| compound | space group | case | theory | remark | result |
|---|---|---|---|---|---|
| Si–O bond cleavage in Si(OH)$_{3}$-OGa(OH)$_{2}$(H$_{2}$O) (gallium silicate cluster model) by HF in aqueous solution | - | 3 additional explicit H₂O, etchant at 1 mol L⁻¹, associative reaction path | ωB97M-V/SMD//B3LYP-D4 | this method missed its lab check; includes the metal's uptake of water; the metal may hold too few waters; forms with a further bridge, which can be much lower, were left out | Gibbs free energy of the reactant complex relative to the separated reactants at 25 °C -7.8 kJ/mol; Gibbs energy of activation Δ‡G for TS1 measured from the isolated reactants (formation of the Si-F bond, 25 °C) 26.2 kJ/mol; ΔG of the first intermediate (adduct) vs. separated reactants at 25 °C 22.3 kJ/mol; ΔG‡ of TS2 (2 H transfers) measured from the separated reactants at 25 °C 41.8 kJ/mol; ΔG(separated reactants → adduct Int2) at 25 °C -0.7 kJ/mol; ΔG‡ for Si-O bond cleavage via TS3 measured from the separated reactants at 25 °C 16.6 kJ/mol |
| ligand-exchange pathway from InF3 + AlCl3 to InClF2 + AlCl2F in the gas phase | - | - | r2SCAN-D4//ωB97X-D3(BJ) | not checked against measurements | molar reaction enthalpy Δ$_{r}$H at T = 298 K -83.4 kJ/mol |
| amorphous HfO2 between TaN(001) electrodes with 4.8 more O per nm² | - | Hf atom (bonded to 6 O at 1.92 to 2.73 Å; 5.3 Å into the amorphous HfO2 from the electrode's outer plane) in a stack | DFT (r2SCAN) | one small model of the interface; the stack has a lower, rebuilt form | ground-state atoms-in-molecules (AIM) charge on Hf 2.67 e |
| amorphous TiO2 with 4.1 OH per nm² | - | reaction O-H* + MoO2Br2 → O-MoOBr2(OH)*, 1.46 nm² cell, gas at 10 Pa | transition-state theory on HSE06-D3(BJ)//r2SCAN+rVV10 | r2SCAN+rVV10 missed its lab check on sticking probabilities; a higher saddle may lie on the way; an unconfirmed saddle; from a constrained structure, not a true saddle; one patch of a glass that a learned potential made; the product can fall back, so it assumes a further step that takes 1 s; with estimated vibrations | log10 of the net rate per site in s⁻¹ at 150 °C, ignoring competing reactions 1.6; log10 of the net rate per site in s⁻¹ at 250 °C, ignoring competing reactions -1.2; log10 of the net rate per site in s⁻¹ at 350 °C, ignoring competing reactions -3.3; log10 of the net rate per site in s⁻¹ at 450 °C, ignoring competing reactions -4.9 |
| the reaction Ni(EtCp)2* + H* → Ni(EtCp)* + EtCpH* on Si-terminated NiSi2(111) | - | EtCpH: 1-ethylcyclopentadiene | optB88-vdW//rev-vdW-DF2 | the same calculation in rev-vdW-DF2 missed its lab check; the path may rise further; only an estimate, as no saddle converged | energy barrier measured from the isolated adsorbed reactants 1.10 eV |
| the reaction H2* → 2 H* on Ru(10-15) precovered with 2.4 (Cp) per nm² | - | 1.69 nm² cell | RPBE//rev-vdW-DF2 | the search may have missed a lower arrangement of the layer; the clean surface's cell may differ in width | transition-state destabilization relative to the clean surface, both energies referenced to the gas (positive = less stable) 0.06 eV |
| amorphous 10:1:1 indium-gallium-zinc oxide | - | O atom (bonded to 4 In; to 3 In without the defect; 2.72 Å from the defect) at an O vacancy holding two H (charge +2; as one H on metal and a hydroxyl; the missing O was bonded to 3 In and 1 Zn; nearest metals In at 1.9 Å, In at 2.3 Å, Zn at 2.6 Å, In at 2.8 Å and In at 3.4 Å) | DFT (r2SCAN) | such values missed their lab check; a learned potential made the glass | ¹⁷O quadrupole coupling constant (C_Q) -2.32 MHz; quadrupolar asymmetry parameter η$_{Q}$ 0.85 |
| RuAl | Pm-3m | interstitial N, under 1 bar each of NH3 and H2, if no compound forms | r2SCAN+rVV10 on rescaled r2SCAN geometries | not checked against measurements | log10 of the nitrogen solubility (atoms per host atom) at 100 °C -12.2; log10 of the nitrogen solubility (atoms per host atom) at 400 °C -6.2; log10 of the nitrogen solubility (atoms per host atom) at 800 °C -3.2 |
| HCOOH(ads) → COOH(ads) + H(ads) on Mo(110) at an O precoverage of 10.7 nm⁻² | - | 1.12 nm² of surface per periodic cell | harmonic transition-state theory on optB88-vdW//rev-vdW-DF2 | the same calculation in rev-vdW-DF2 missed its lab check on clean surfaces' barriers; the layer has a lower arrangement that the search missed; the barrier may be far too high, as the path may not begin at the reactant's lowest pose; counts from the reactant's rearranged layer; the top may be too high, as its layer is in a higher form than the reactant's; any barrier to entering the layer is left out | base-10 logarithm of the reaction probability per incident gas molecule at 300 °C, if not blocked by the layer -1.5 |
| amorphous Si3N4 with 4.3 NH2 and 4.3 NH per nm² | - | reaction [C2H3O2]* + Ti(NMe2)4 → NMe2* + [C2H3O2]Ti(NMe2)3 (Ti(NMe2)4 = tetrakis(dimethylamido)titanium) at a full inhibitor layer of acetic acid (bound by AcOH + NH2* → C2H3O2* + NH3; 4.3 per nm²), 1.16 nm² cell, gas at 10 Pa | transition-state theory on ωB97M-V//r2SCAN+rVV10 | not checked against measurements; its edge-sharing tetrahedra may be unusually reactive; one patch of a glass that a learned potential made; the slab has a lower form; with estimated vibrations | log10 of the net rate per site in s⁻¹ at 150 °C, ignoring competing reactions -27.1; log10 of the net rate per site in s⁻¹ at 250 °C, ignoring competing reactions -22.8; log10 of the net rate per site in s⁻¹ at 350 °C, ignoring competing reactions -19.9 |
| Hf$_{0.5}$Zr$_{0.5}$O$_{2}$:Ce (6.25 cat%) in the monoclinic P21/c phase | - | lattice-matched to the polar phase's (001) plane under +2% biaxial strain, own minimum-energy orientation, cation disorder from a single Hf$_{15}$Zr$_{15}$Ce$_{2}$O$_{64}$ SQS | DFT (PBEsol) | not checked against measurements | energy above the polar Pca2_1 film -73.7 meV per formula unit |
| a free-standing (011) film of 8 cation layers cut from polar orthorhombic (Pca21) ZrO2 | - | polar axis c, with 1 × (3 O replaced by 2 N) on each face per 38 Å² cell | r2SCAN+rVV10 | not checked against measurements; it may have no barrier to the lower form; only metastable | effective coordination number in cation layer 1, counted from the positively polarized surface 4.8; effective coordination number in cation layer 2, counted from the positively polarized surface 6.5; effective coordination number in cation layer 3, counted from the positively polarized surface 6.4; effective coordination number in cation layer 4, counted from the positively polarized surface 6.4; effective coordination number in cation layer 5, counted from the positively polarized surface 6.4; effective coordination number in cation layer 6, counted from the positively polarized surface 6.4 |
| gas-phase dissociative electron attachment e⁻ + La(OMe) → La⁻ + OCH3 | - | - | CCSD(T)//ωB97X-D3(BJ) | not checked against measurements; an atom's spin-orbit lowering may be too small | thermodynamic energy threshold E$_{thr}$ at 0 K 4.65 eV |
| MeCHO adsorbed on dried amorphous SiO2, with strained, exposed Si and 1.4 free OH per nm² | - | non-dissociative adsorption, θ = 0.69 nm⁻² | ωB97M-V//r2SCAN+rVV10 | the same calculation in r2SCAN+rVV10 missed its lab check; one small patch, and a learned potential made the glass; the surface is metastable, as it has a lower form; at best metastable, as a reacted form is lower in r2SCAN+rVV10 | adsorption energy, negative when adsorption is favourable -1.21 eV |
| H$_{3}$O⁺-promoted acid hydrolysis of the Si-Cl bond of the halogen-etched Si model cluster SiH(SiH$_{3}$)$_{2}$-Cl in water | - | 3 more waters included explicitly, 1 mol dm⁻³ etchant, proceeds directly with no adduct | r2SCAN-D4/SMD//B3LYP-D4 | this method missed its lab check; probably too high, as the hydronium must stay beside the bond | Gibbs free energy of the reactant complex relative to the separated reactants at 25 °C 36.7 kJ/mol; Gibbs free energy of the transition state (Si–O formation, Si–Cl cleavage) relative to the separated reactants at 25 °C 105.4 kJ/mol; Gibbs free energy of the product complex relative to the separated reactants at 25 °C 51.9 kJ/mol |
| a shorted capacitor of polar (Pca21) Hf0.5Zr0.5O2 (001) between VO2-ended SrVO3(001) electrodes | - | 8 cation planes thick, ordered alloy, cubic perovskite SrVO3 strained to fit the film, abrupt single-domain model, polarization counted from cubic fluorite | r2SCAN+rVV10 | not checked against measurements; the electrode is strained by up to 6.8%; an electrode reconstructed | normal component of the zero-field polarization for the geometry of the film's central layers, measured from centrosymmetric cubic fluorite 56.9 μC/cm²; out-of-plane strain ε$_{zz}$ in the middle of the film (vs. bulk at the same in-plane lattice constants) -0.2 % |